According to r2SCAN, CaCuBi [P6_3/mmc, #194] has a ρ of 6.97 g/cm3, an energy relative to competing phases of 51 meV/atom, a cohesive energy per atom of 3.33 eV atom⁻¹ and a DOS at the Fermi level of 0.03 per eV per atom.
As measured, WBe2 (P63/mmc) has a density of 10.744 g/cm³ (X-ray density). At the PBE level, hexagonal Laves phase WBe2 shows a ρ of 10.65 g/cm3, an energy relative to competing phases of -225 meV/atom, a cohesive energy per atom of 5.58 eV atom⁻¹ and a DOS at the Fermi level of 0.33 per eV per atom.
According to rev-vdW-DF2, CuBr3 [P3121] has a ρ of 4.56 g/cm3 and an energy relative to competing phases of 162 meV/atom.
According to r2SCAN+rVV10, Cs2Sn2IBr5 [Pmc2_1, #26] has a ρ of 4.36 g/cm3, an energy relative to competing phases of 5 meV/atom and a cohesive energy per atom of 3.04 eV atom⁻¹.
At the r2SCAN+rVV10 level, KNi3PbS2 [R-3m, #166] shows a ρ of 5.60 g/cm3, a cohesive energy per atom of 4.05 eV atom⁻¹ and a DOS at the Fermi level of 0.09 per eV per atom.
According to r2SCAN+U, La4Cr2O4I9 [C2/m, #12] has a ρ of 4.87 g/cm3 and an energy relative to competing phases of 48 meV/atom.
According to r2SCAN, hexagonal MnFeP [P-62m] has a ρ of 6.83 g/cm3, an energy relative to competing phases of -75 meV/atom, a cohesive energy per atom of 4.30 eV atom⁻¹ and a DOS at the Fermi level of 0.26 per eV per atom.
At the PBE level, Bi2O(SO4)2 [C2, #5] shows a ρ of 4.92 g/cm3, an energy relative to competing phases of 21 meV/atom and a cohesive energy per atom of 4.35 eV atom⁻¹.